When ZrNiAl-type YPdAl (relaxed using the r2SCAN functional) is calculated with r2SCAN + Boltzmann transport with a constant relaxation time (remark: this method missed its lab check on Hall coefficients for a constant mean free path; may not be converged; so anisotropic that a polycrystal's value can lie far from the mean), the 295 K ordinary Hall coeff. (low field, B along a, − for electrons, + for holes) is 2.18 ×10⁻¹⁰ m³/C, the ordinary Hall resistivity per unit field ρ_H/B at 295 K for weak B along c (negative for electron-like conduction) is 0.408 ×10⁻¹⁰ m³/C and the low-field ordinary Hall constant at 295 K, averaged over field directions (positive if hole-like) is 1.59 ×10⁻¹⁰ m³/C.
We ran HSE06 hybrid DFT on a Ga vacancy near the interface of Al2O3 on GaN(0001) (4.2 Å into GaN from interface 2, N-face GaN (000-1) / Al2O3, 4-fold N coordination) (remark: one site in one model; this method missed its lab check) and found that its isotropic N-14 hyperfine coupling constant of the atom with the largest spin density, charge state -2 is 38.9 MHz.
We ran optB88-vdW//rev-vdW-DF2 on the elementary step Ir(CH2CHCH2)(CO)3* + O* → Ir(CH2CCH2)(CO)3* + OH* on Ir(111) (remark: the same calculation in rev-vdW-DF2 missed its lab check; a bond is so stretched that an adsorbate may be little more than its pieces; a ligand is bound by another atom than usual; the barrier may be far too high, as the path may not begin at the reactant's lowest pose) and found that its activation energy E_a (reference: reactants adsorbed separately) is 1.52 eV.
When an isolated slab with 5 metal-atom layers built from bulk ferroelectric Pca21 HfO2 in the (111) orientation (polarization along c, fluorine substituted for oxygen 2:1 on both surfaces, 1 O replaced per surface per 45 Å² cell) is calculated with PBEsol on r2SCAN+rVV10 geometries (remark: not checked against measurements; includes the effect of the field from its faces' net charge), the slab excess energy over the bulk crystal and isolated HF and H2O at 0 K, divided by the combined area of both faces is 0.640 J/m2, the formation energy relative to bulk monoclinic P21/c and gas-phase HF and H2O at 0 K is 239.5 meV per cation and the substitution energy per O replaced with 2 F, relative to the clean slab, with HF as reactant and H2O as by-product (negative if exothermic) is -2.192 eV.
When a C atom (in a molecule with no bond to the surface; bonded to 2 H and 2 C; C-C 1.48 to 1.52 Å) of intact adsorbed butanal on amorphous SiO2 surface at a coverage of 4.1 OH per nm² (surface coverage 0.69 nm⁻²) is calculated with PBEsol ΔSCF on r2SCAN+rVV10 geometries (remark: its lab check passed, but had no case like this; one small patch, and a learned potential made the glass; the surface is metastable, as it has a lower form; at best metastable, as a reacted form is lower), the C 1s XPS binding energy referred to the vacuum level of the surface before adsorption and calibrated to a single measured peak is 290.87 eV.
We ran r2SCAN+rVV10 on one He atom in amorphous phase of Si3N4 (solute at rest in its lowest-energy site in one amorphous cell, centred 2.7 Å from the nearest atom of the solute-free host, minimum solute–host separation r(He–N) = 2.71 Å) (remark: a learned potential made the glass) and found that its harmonic wavenumber ν̃ of the highest-frequency guest mode in a rigid glass matrix is 310 cm^-1, its 2nd highest guest harmonic frequency in the frozen-host approximation is 250 cm^-1 and its harmonic vibrational frequency of the guest's 3rd highest mode with the glass atoms frozen is 130 cm^-1.
When O_i in a-In-Zn-O (In:Zn = 1:5) (at a site where it rests at charge 0 as a peroxide ion, with O bonded to In at 2.19 Å, Zn at 2.32 Å, and O bonded to Zn at 1.99 Å, Zn at 2.02 Å, In at 2.34 Å) is calculated with HSE06 hybrid DFT (remark: a learned potential made the glass; not checked against measurements, and a related check on crystals missed; a single hole may be bound too weakly; one site in one model), the (-1/-2) CTL below the CBM is 1.08 eV and the (-1/-2) CTL above the VBM is 0.96 eV.
We ran r2SCAN+rVV10 on the reaction C4H12NOSi* + H2O → C4H13NOSi + OH* at a full inhibitor layer of bis(dimethylamino)dimethylsilane (bound by SiMe2(NMe2)2 + H* → SiC4H12N* + C2H7N; 2.0 per nm²) on a-TiO2 with a surface OH coverage of 4.1 per nm² (A = 1.46 nm² per cell) (remark: this method missed its lab check on layers' densities and losses; a higher saddle may lie on the way; one patch of a glass that a learned potential made) and found that its activation barrier relative to the adsorbed state is 1.15 eV and its transition-state level, with the zero of energy at the separated reactants is 0.35 eV.
We ran HSE06 on r2SCAN geometries on an O atom (neighbours Ga at 1.76 Å (which has 3 O), Ga at 1.79 Å (4 O); 2.21 Å from the defect) at an O vacancy holding one H (charge +1; as H on metal; the missing O was bonded to 3 Ga; nearest metals Ga at 1.7 Å, Ga at 1.8 Å, Ga at 2.2 Å, Ga at 3.5 Å and Ga at 3.5 Å) in amorphous Ga-Zn-O with Ga:Zn = 5:1 (remark: such values missed their lab check; a learned potential made the glass; the sign means little, as η is near 1) and found that its ¹⁷O quadrupolar coupling constant C_Q is -5.38 MHz and its quadrupolar asymmetry parameter η_Q is 0.95.
When the reaction Ni(dmap)* → Ni* + dmap* on Ni/Si-terminated NiSi(111) (dmap: 1-dimethylamino-2-propoxide) is calculated with rev-vdW-DF2 (remark: this method missed its lab check), the intrinsic activation energy of the surface step, from the adsorbed reactant is 1.10 eV.
When an extra Mg atom in phosphosilicate glass with one P to eight Si (charge state +2, averaged over the lowest-energy site in each cell) is calculated with r2SCAN meta-GGA (remark: this method missed its lab check; the glass is a bond-switching model), the separation of the magnesium atom from its closest neighbor is 1.93 Å.
When wurtzite GaN with Ca on 12.5% of the cation sites and Si on 12.5% of the cation sites (stress-free, one quasi-random Ga36Ca6Si6N48 cell) is calculated with r2SCAN+rVV10 (remark: this method missed its lab check), the high-frequency relative permittivity ε_∞ perpendicular to c is 5.37 and the electronic dielectric constant along [0001] is 5.46.
When one H2O molecule in amorphous SiCN:H dielectric whose H atomic fraction is 21% (represented by Si46N32C26H28) (static structure, most stable location in one simulation box, center-to-nearest-atom distance in undisturbed glass: 2.02 Å, shortest H···H contact: 1.67 Å) is calculated with r2SCAN+rVV10 (remark: the glass is a bond-switching model; bonds of the glass change; for the intact gas, which may also react with the glass), the harmonic wavenumber ν̃ of the highest-frequency guest mode in a rigid glass matrix is 3600 cm^-1, the 2nd highest guest harmonic frequency in the frozen-host approximation is 2550 cm^-1, the harmonic vibrational frequency of the guest's 3rd highest mode with the glass atoms frozen is 1560 cm^-1, the 4th highest guest harmonic frequency in the frozen-host approximation is 910 cm^-1, the 5th highest guest harmonic frequency in the frozen-host approximation is 790 cm^-1 and the 6th highest guest harmonic frequency in the frozen-host approximation is 520 cm^-1.
We ran CCSD(T)//ωB97X-D3(BJ) on Cl⁻ formation from gaseous InCl3(CO) by electron-induced ion-pair dissociation, leaving InCl2(CO)⁺ (remark: not checked against measurements) and found that its thermodynamic threshold energy at 0 K is 7.94 eV.
We ran rev-vdW-DF2 on the MoCl5 adsorption complex on fully NH-terminated TiN(111), the NH sitting in the following N layer positions (molecular adsorption, coverage 1.08 nm⁻²) (remark: not checked against measurements; an idealized termination) and found that its E_ad (negative values indicate attraction to the surface) is -1.87 eV.
When an O atom (bonded to 2 In and 2 Ga; 2.85 Å from the defect) at interstitial H (charge -1; as H on metal; nearest metals Zn at 1.6 Å, Zn at 2.0 Å, Ga at 2.5 Å, In at 3.2 Å and In at 3.2 Å) in a-In–Ga–Zn–O with cation ratio In:Ga:Zn = 4:2:3 is calculated with r2SCAN meta-GGA (remark: such values missed their lab check; a learned potential made the glass; usually not the lowest form at this charge), the ¹⁷O quadrupolar coupling constant C_Q is 3.29 MHz and the quadrupolar asymmetry parameter η_Q is 0.57.
We ran scalar-relativistic ωB97M-V on an isolated system of one neutral nitrogen atom and one neutral xenon atom (state: lowest found, energy reference: free atoms) (remark: not checked against measurements) and found that its V(r = 1.1 Å) is 46.84 eV, its V(r = 1.2 Å) is 29.29 eV, its V(r = 1.3 Å) is 18.33 eV, its V(r = 1.4 Å) is 11.60 eV, its V(r = 1.5 Å) is 7.500 eV and its V(r = 1.6 Å) is 5.042 eV.
When a Ga atom (bonded to 4 O; 3.98 Å from the defect) at interstitial H (charge -1; as a hydroxyl; nearest metals Zn at 2.4 Å, In at 2.6 Å, In at 2.8 Å, In at 2.9 Å and In at 3.1 Å) in a-In–Ga–Zn–O with cation ratio In:Ga:Zn = 5:1:6 is calculated with HSE06 on r2SCAN geometries (remark: such values missed their lab check; a learned potential made the glass; metals trap two of the electrons, and in HSE06 such forms are almost never as stable as charge +1; includes a lasting rearrangement of the glass), the ⁷¹Ga quadrupole coupling constant (C_Q) is -14.5 MHz.
When a Ge3≡Ge• dangling bond near the GeO2/Ge(001) interface (1.5 Å into the Ge from interface 2, total charge +1, reaction: Ge-H + H in a bond of the channel → bare Ge + H2) is calculated with r2SCAN meta-GGA (remark: one path at one site in one model; an end point may not be fully relaxed; more than one step, with one saddle converged; the products have a lower arrangement; only H's modes are counted; not checked against measurements), the ΔZPE of the forward barrier for H is -0.115 eV, the ZPE correction to the forward barrier (D) is -0.081 eV, the zero-point correction to the reverse barrier with hydrogen is -0.130 eV, the zero-point shift of the backward barrier, ²H is -0.092 eV, the ZPE(final state) − ZPE(initial state), H isotope is 0.015 eV and the zero-point vibrational energy (ZPVE) correction to the energy of reaction, deuterium case is 0.011 eV.
We ran r2SCAN+rVV10 on a top Ga atom (originally bonded to 3 F and 2 O) carrying 2 Me2amd (the surface has 2 F fewer; Me2amd = N,N'-dimethylacetamidinate) on fluorinated β-Ga2O3(010), with 11.6 F per nm² (1.37 nm² cell) (remark: a state may be metastable; the surface is metastable, as it has a lower form) and found that its Bader charge of the Ga atom is 1.96 e, its total ligand charge from Bader analysis is -0.83 e, its Δz of the Ga atom (positive outward) is 0.18 Å, its smallest bond length linking the gallium atom to the surface is 1.86 Å and its residual coordination number of the Ga atom to the surface is 3.
When Rh_6 on clean α-MoO3(010) (most stable flat-lying geometry) is calculated with r2SCAN+rVV10, the shortest Rh-Rh distance in the cluster is 2.43 Å, the shortest bond length to surface O is 1.98 Å, the sum of the Bader charges of the cluster atoms is 2.10 e, the net spin magnetization of the cluster by Hirshfeld partitioning is 0.0 μB and the energy to detach the cluster from the support with its shape held frozen (positive if bound) is 9.30 eV.
We ran r2SCAN+rVV10//rev-vdW-DF2 on the reaction OSiO* → SiO* + O* on Al/Ir-terminated IrAl(110) (remark: the same calculation in rev-vdW-DF2 missed its lab check) and found that its intrinsic activation energy of the surface step, from the adsorbed reactant is 1.28 eV.
When GaAs (F-43m) with Si on 6.25% of the As sites (1.4×10²¹ cm⁻³) (periodic array of neutral dopants, at the undoped r2SCAN lattice, no spin-orbit coupling) is calculated with LAK on r2SCAN geometries (remark: the same calculation in HSE06 missed its lab check), the BM shift (undoped host, RBA, same hole density p) is 0.627 eV, the m_opt (pristine host, rigid-band model, equal hole density) is 0.453 mₑ and the unscreened plasma energy of the undoped host in the rigid-band approximation at the same hole concentration is 2.05 eV.
When Nb randomly substituted for Si in NbSi2 (niobium disilicide) (P6222) (18% of Si sites, equivalent to 12.2 per 100 total lattice sites) is calculated with r2SCAN on PBEsol geometries, the approximate Nb share of the projected DOS at the Fermi level is 89 % and the approximate Si share of the projected DOS at the Fermi level is 11 %.
We ran r2SCAN+rVV10 on the reaction HfCp2Cl2 → C10H9Cl2Hf* + H* (by C-H scission; HfCp2Cl2 = dichlorobis(cyclopentadienyl)hafnium) at a full inhibitor layer of acetic acid (bound by AcOH → C2H3O2* + ½ H2; 7.4 per nm²), less one molecule per cell, on clean (110) surface of tungsten (A = 1.48 nm² per cell) (remark: not checked against measurements; from a constrained structure, not a true saddle) and found that its transition-state level, with the zero of energy at the separated reactants is 3.82 eV, its activation barrier relative to the adsorbed state is 4.26 eV and its ΔE_TS, inhibited minus uninhibited surface, each at its best site is 6.15 eV.
We ran PBE0-D3(BJ)/SMD//B3LYP-D4 on HF attack on a Si(OSiH3)(OH)2-OSiH3 cluster representing SiO2 with Si–O bond rupture in aqueous medium (2 extra explicit H2O, [etchant] = 1 M, associative pathway) (remark: this method missed its lab check) and found that its G(reactant complex) − G(separated reactants) at 25 °C is 18.7 kJ mol⁻¹, its free energy of TS1 with respect to the isolated reactants at 25 °C (Si–F formation with 2 H transfers) is 67.5 kJ mol⁻¹, its ΔG for forming the first intermediate, an adduct, from the separate reactants at 25 °C is 49.9 kJ mol⁻¹, its Gibbs free energy of the second intermediate (adduct) relative to the separated reactants at 25 °C is 45.8 kJ mol⁻¹, its TS3 free energy vs. free reactants (Si-O bond rupture, 25 °C) is 48.9 kJ mol⁻¹ and its ΔG_PC relative to isolated reactants (T = 25 °C) is 12.3 kJ mol⁻¹.
We ran LAK + Landauer transport on the Al impurity in a Σ7 [-111](321) symmetric tilt boundary of FCC Cu (sitting substitutionally on Cu positions, solute excess counted as 1.05 solute atoms per nm²) (remark: the same calculation in r2SCAN missed its lab check on pure metals' clean boundaries; may not be converged) and found that its additional specific resistance due to the solute is -0.002 fΩ m², its AR is 0.161 fΩ m², its mean electron reflection probability is 15.5 % and its area-normalised Landauer conductance, G/A is 0.9653 ×10¹⁵ S/m².
When the Mo((CH3)3CN)2(N(CH3)2)2/purge/O2/purge sequence for thermal ALD of Mo on Mo(321) (doses: 10 Pa for 2 s then 100 Pa for 10 s, with 5 s purges) is calculated with a mean-field microkinetic model on rev-vdW-DF2 (worse than guessing on published processes) (remark: this model missed its lab check; every site acts as a step edge in the model; the model has no sink for the precursor's carbon, so any that stays limits growth; saturation is unsure, as dense layers rebuild the surface; no growth of Mo, with solid MoO2 favoured; that may be false, as this functional puts deposition too far uphill), the net areal density of Mo atoms added per cycle at 100 °C is 0.00 atoms/nm², the net areal density of Mo atoms added per cycle at 200 °C is 0.00 atoms/nm² and the net areal density of Mo atoms added per cycle at 300 °C is 0.00 atoms/nm².
When an interstitial O2 molecule in amorphous InGaZnO4 of low density (5.53 g/cm³) (charge 0, as a triplet O2 molecule, with O bonded to no metal, and O bonded to no metal) is calculated with r2SCAN meta-GGA (remark: a learned potential made the glass), the interatomic distance in the O–O bond is 1.212 Å, the highest harmonic frequency from a partial Hessian of the defect atoms only is 1529 cm^-1 and the average Bader charge of those O atoms is -0.05 e.
We ran HSE06-D3(BJ)//r2SCAN+rVV10 with a CCSD(T) cluster correction on the etch step (*O)2(*SiH)SiF + HF(g) → (*O)(*SiH)SiF2 + *OH (HF breaking the Si-O back bond; O inserted in two of its back bonds) on Si(100)-(2×1), with one H on each dimer atom (1.18 nm² cell) (remark: r2SCAN+rVV10 missed its lab check on barriers) and found that its E_a (from the adsorbed state) is 1.09 eV, its transition-state energy minus the sum of the isolated reactant energies is 0.77 eV and its E_a,rev is 1.18 eV.
When CaCoSi (P4/nmm) (relaxed using the r2SCAN functional) is calculated with HSE06 + Boltzmann transport with a constant mean free path (remark: the same calculation in r2SCAN missed its lab check; without dispersion, so weakly bound layers or chains may lie too far apart), the 295 K ordinary Hall coeff. (low field, B along a, − for electrons, + for holes) is 3.69 ×10⁻¹⁰ m³/C, the ordinary Hall resistivity per unit field ρ_H/B at 295 K for weak B along c (negative for electron-like conduction) is 2.82 ×10⁻¹⁰ m³/C and the low-field ordinary Hall constant at 295 K, averaged over field directions (positive if hole-like) is 3.40 ×10⁻¹⁰ m³/C.
When gaseous Ir(PF3) (name: (trifluorophosphine)iridium) is calculated with ωB97M-V//ωB97X-D3(BJ) (remark: a ground state's spin is unsure), the energy of the relaxed anion relative to the anion at the neutral geometry is -0.20 eV.